Calculated properties

We ran PBEsol+DMFT on Te substituting for Si in FeSi-type RuSi (P213) (1 in 16) and found that its largest lasting moment of a d shell in the paramagnet is 0.109 μB and its largest instantaneous moment of a d shell is 1.438 μB.